Computed values

According to r2SCAN, Y2Zn5Al in Cmcm has a DOS at EF of 0.52 per eV per atom. According to r2SCAN+U, trigonal AlCoIrO6 in P-31c has a fractional change in magnetic moment per fractional change in volume of 0.12 and a bulk modulus B of 148 GPa. According to r2SCAN, monoclinic BaF6Pb2 in C2/m has a b-axis hole mass mh,b of 1.8 m_e, a hole effective mass at 14° from the normal to the bc plane of 8.9 m_e and an effective hole mass along a direction tilted 14° from the c axis of 24 m_e. At the r2SCAN level, tetragonal As2F12Sr in I-42d shows an average Bader volume per Sr atom of 16.8 Å3, an average Bader volume per As atom of 5.0 Å3 and an average Bader volume per F atom of 15.5 Å3. At the r2SCAN level, tetragonal Ge3Rh4TaY2 in P-4m2 shows an enthalpy of formation of -0.87 eV atom⁻¹. At the r2SCAN level, V2RuB2 in Cmmm shows a vanadium 3d occupation number per atom of 3.9, a vanadium 3d band centre (filled states only, Fermi level at zero) of -2.85 eV, a ruthenium 4d occupation number per atom of 7.2, a ruthenium 4d band centre (filled states only, Fermi level at zero) of -3.32 eV, a boron 2p occupation number per atom of 2.6 and a boron 2p band centre (filled states only, Fermi level at zero) of -5.07 eV. At the r2SCAN level, tetragonal AlHf4Ru5 in P4/mmm shows a partial DOS of Hf 5d states at EF per eV and Hf atom of 0.12, a partial DOS of Ru 4d states at EF per eV and Ru atom of 0.15 and a partial DOS of Al 3p states at EF per eV and Al atom of 0.16. At the r2SCAN level, orthorhombic AgHfIn in Pmmn shows an electric field gradient Vzz at Hf of -19.4 ×10²¹ V/m², a ηQ(Hf) of 0.25, a magnitude of the Hf quadrupole coupling constant of 1577 MHz, a highest Hf NQR frequency of 336 MHz, an electric field gradient Vzz at Ag of 2.24 ×10²¹ V/m² and a ηQ(Ag) of 0.18. At the r2SCAN level, tetragonal Pd6SnTi in P4/mmm shows a DOS at EF of 0.23 per eV per atom. According to r2SCAN, tetragonal Mo4TaW4 in I4/mmm has a density of states at the Fermi level with spin-orbit coupling of 0.40 per eV per atom. According to r2SCAN, triclinic Na8P8O24·6H2O in P-1 has a stiffness matrix element C24 of 0.6 GPa, a stiffness matrix element C25 of -0.3 GPa, a stiffness matrix element C26 of -7.3 GPa, a stiffness matrix element C34 of -1.3 GPa, a stiffness matrix element C35 of -3.3 GPa and a stiffness matrix element C36 of 1.5 GPa. At the r2SCAN+rVV10 level, orthorhombic FOSc in Pmmn shows a density-of-states mass of conduction electrons of 4.2 m_e, an effective density of states in the conduction band at 300 K of 2.1e+20 cm^-3, an energy separation to the next conduction band of 0.00 eV, an effective hole mass of 1.7 m_e, a DOS effective mass m*_DOS (holes) of 3.6 m_e and a VB effective density of states at 300 K of 1.7e+20 cm^-3. According to r2SCAN, BaSr2Si3O9 in P-1 has an electric field gradient Vzz at Ba of 18.7 ×10²¹ V/m², a ηQ(Ba) of 0.57, a magnitude of the Ba quadrupole coupling constant of 107 MHz and a highest Ba NQR frequency of 56.1 MHz. At the r2SCAN level, monoclinic Pd2Zn13 in C2/m shows an imaginary part of the interband dielectric function at 3 eV of 15 and an imaginary part of the interband dielectric function at 5 eV of 4.6. According to r2SCAN+rVV10, SrIn2SnCl6 in R3 has an indium 5s occupation number per atom of 1.9, a band center ε_5s − E_VBM of occupied In states of -2.09 eV, an indium 5p occupation number per atom of 0.9, a tin 5s occupation number per atom of 1.9, a band center ε_5s − E_VBM of occupied Sn states of -4.84 eV and a tin 5p occupation number per atom of 1.3. At the r2SCAN level, cubic F6Fr2RhTl in Fm-3m shows an average electron effective mass of 1.40 m_e. At the r2SCAN shifted to the HSE06 gap level, monoclinic EuFK2O10Si4 in P2_1/m shows a refractive index along the b axis at 589 nm of 1.49, a RI at 589 nm (54° from the c axis) of 1.51 and a RI at 589 nm (vibration direction 31° from a) of 1.52. According to r2SCAN, tetragonal Co4Ge6Ti in I-42m has an atomic volume of 14.3 Å³/atom. At the r2SCAN level, monoclinic MoTi2V2 in C2/m shows an enthalpy of formation of -0.02 eV atom⁻¹. At the HSE06 level, monoclinic Cl4O2PuRb2 in C2/m shows a calculated direct gap Eg^dir of 2.84 eV. At the GW (G0W0@r2SCAN) level, layered perovskite F4K2Ni shows a calculated electronic band gap of 7.05 eV. At the r2SCAN level, monoclinic EuNa5P4Ta in Cc shows a europium 5d occupation number per atom of 1.6, a europium 4f occupation number per atom of 6.9, a band center ε_4f − E_VBM of occupied Eu states of -0.11 eV, a tantalum 5d occupation number per atom of 3.9, a phosphorus 3p occupation number per atom of 4.2 and a band center ε_3p − E_VBM of occupied P states of -2.56 eV. According to r2SCAN+U, monoclinic Ag2F8FeSr in P2/m has a shortest Fe–F bond length of 1.95 Å, a shortest Ag–F bond length of 2.25 Å and a shortest Sr–F bond length of 2.43 Å. At the r2SCAN level, tetragonal AlAs3Ni12 in P4/mmm shows an imaginary part of the interband dielectric function at 0.5 eV of 37, an imaginary part of the interband dielectric function at 0.75 eV of 37, an imaginary part of the interband dielectric function at 1 eV of 35, an imaginary part of the interband dielectric function at 1.25 eV of 59, an imaginary part of the interband dielectric function at 1.5 eV of 61 and an imaginary part of the interband dielectric function at 2 eV of 25. According to HSE06, triclinic C22H13ClN2 in P-1 has a calculated electronic band gap of 2.75 eV. According to r2SCAN+U+rVV10 shifted to the HSE06 gap, C10H32CoN6O16S2 in P-1 has a 589 nm refractive index along an indicatrix axis inclined at 35° to b of 1.51, a RI at 589 nm (vibration direction 7° from a) of 1.70 and a RI at 589 nm (40° from the c axis) of 1.73. At the r2SCAN shifted to the HSE06 gap level, monoclinic AgO6UV in P2_1/c shows an E_onset (direct absorption, α = 1/μm) of 3.41 eV, a calculated energy difference ΔE (absorption onset minus band gap) of 0.04 eV, an E_onset (direct absorption, α = 10/μm) of 3.68 eV, an α at 589 nm (direct transitions only) of 0.00 per μm and a photovoltaic efficiency limit of a 0.5 μm film from direct optical transitions of 1.6 %. According to r2SCAN+rVV10, La8IrSe4S3 in R-3m has a mean net atomic charge of La from Bader analysis of 1.57 e, a mean net atomic charge of Ir from Bader analysis of -2.16 e, a mean net atomic charge of Se from Bader analysis of -1.44 e and a mean net atomic charge of S from Bader analysis of -1.55 e. At the r2SCAN+U level, TiNb3O6 in R-3 shows a bulk modulus K of 164 GPa. At the r2SCAN level, triclinic Ca4O20Si4SnTi3 in P-1 shows an electric field gradient Vzz at Sn of -14.1 ×10²¹ V/m² and a ηQ(Sn) of 0.10. At the r2SCAN level, tetragonal CaPd5Y4 in P4/mmm shows a DOS at EF of 0.56 per eV per atom. According to r2SCAN, hexagonal Au6PdSn in P-6m2 has a stiffness matrix element C11 of 163 GPa, a stiffness matrix element C12 of 131 GPa, a stiffness matrix element C13 of 118 GPa, a stiffness matrix element C33 of 180 GPa and a stiffness matrix element C44 of 19.6 GPa.